1. TiHfN₂ (11-20) [R-3m], 4.6 Å film: optB88-vdW electronic DOS in a window of about ±0.2 eV centered on the Fermi energy 0.621 states/eV per atom
2. Pt₄BaSi₄ (001) [I4/m], 4.6 Å film: optB88-vdW (remark: doubtful) electronic DOS in a window of about ±0.2 eV centered on the Fermi energy 0.365 states/eV per atom
3. VTi₂Si₂Ge (010) [Cmmm], 6.4 Å film: r2SCAN+rVV10 (remark: doubtful) electronic DOS in a window of about ±0.2 eV centered on the Fermi energy 0.607 states/eV per atom, spin polarization near the Fermi level -6.55 %, maximum atom-resolved spin moment 1.319 Bohr magnetons
4. Al₄Pt₂Ti (11-20) [R-3m], 10.7 Å film: PBEsol electronic DOS in a window of about ±0.2 eV centered on the Fermi energy 0.494 states/eV per atom, maximum atom-resolved spin moment 0.000 Bohr magnetons
5. Ag₂Pt (10-11) [P-3m1], 6.9 Å film: HISS electronic DOS in a window of about ±0.2 eV centered on the Fermi energy 0.310 states/eV per atom
6. TmH3 [P63/mmc]: MS1 electronic DOS in a window of about ±0.2 eV centered on the Fermi energy 0.737 states/eV per atom, spin polarization near the Fermi level -95.40 %, maximum atom-resolved spin moment 1.845 Bohr magnetons
7. Ti2Nb3N5 [C2/m], (001) surface, 9.7 Å film: r2SCAN+D3(BJ)-ATM electronic DOS in a window of about ±0.2 eV centered on the Fermi energy 0.363 states/eV per atom
8. Ni₂MgH₃ (110) [Cmce], 8.0 Å film: EV93 electronic DOS in a window of about ±0.2 eV centered on the Fermi energy 0.309 states/eV per atom
9. Ca3Cu4Ga4 [I-43m], (100) surface, 11.2 Å film: r2SCAN+D4 electronic DOS in a window of about ±0.2 eV centered on the Fermi energy 0.626 states/eV per atom
10. Hf2ZrIn3, (010) film, about 13 Å thick ({110} on the underlying tetragonal axes): HSEsol+SOC electronic DOS in a window of about ±0.2 eV centered on the Fermi energy 0.515 states/eV per atom
11. tin (Sn), (110) thin film, about 8 Å thick: BLYP electronic DOS in a window of about ±0.2 eV centered on the Fermi energy 0.528 states/eV per atom
12. La3V2N6 [I4/mmm], (101) surface, 11.4 Å film: r2SCAN+SOC electronic DOS in a window of about ±0.2 eV centered on the Fermi energy 0.267 states/eV per atom